DFT results

[r2SCAN+rVV10 shifted to the HSE06 gap] RbCdGeAs2 [P-1, No. 2]: long-wavelength refractive index = 3.03, high-frequency dielectric constant = 9.21, n at 589 nm = 3.87, long-wavelength birefringence = 0.343, refractive-index anisotropy at 589 nm = 0.838, absorption threshold for vertical transitions at α = 1 μm⁻¹ = 1.70 eV
[r2SCAN+rVV10] La3ScSe6 [Pnnm, No. 58]: VB1–VB2 splitting = 0.12 eV
[r2SCAN+rVV10] MnInAlSe4 [I-4, No. 82]: magnetization M = 0.0 μ_B/atom
[r²SCAN] Zr4PN3 [P6_3/mmc, No. 194]: EFG Vzz (P) = -0.08 ×10²¹ V/m², η of the EFG at P = 0.00